r²SCAN gives InZn6Ca12 in Im-3, cubic a dNN(Zn–Zn) of 2.53 Å, a Ca–Zn nearest-neighbor distance of 3.00 Å and a Ca–In nearest-neighbor distance of 3.60 Å.
r²SCAN+U predicts that Na4NiRhO6 in C2 has a Rh–O nearest-neighbor distance of 1.94 Å, a Ni–O nearest-neighbor distance of 2.01 Å and a Na–O nearest-neighbor distance of 2.23 Å.